Computed values

formula; symmetry; method; V/N [Å3/atom]
AgF6Pt; R-3, rhombohedral; DFT-PBEsol; 13.7